According to r2SCAN+SOC, Mg₄La₄Li₃CdIn₄ (P4̄3m) has an energy of formation of -0.40 eV/atom.

According to MACE-MPA-0 (machine-learned potential), magnesium germanide (P4/nmm) has a volume of 20.5 Å³/atom.

According to r²SCAN, CaY₂Au₂AgIn₃ (Amm2) has a lattice constant a of 3.891 Å, a lattice constant b of 13.61 Å, a lattice constant c of 7.838 Å, a density of 8.515 g/cm³ and a mean distance to the nearest neighbour of 2.929 Å.

According to GGA-PBEsol, HfRhP (Pnma) has a volume of 14.7 Å³/atom.